DFT results

Task: estimate the DFT-PBE result for CeO in Fm-3m (-0.5% biaxial strain in the (111) plane) (remark: doubtful).
Answer: average DOS within approximately ±0.2 eV of the Fermi level 2.508 states/eV per atom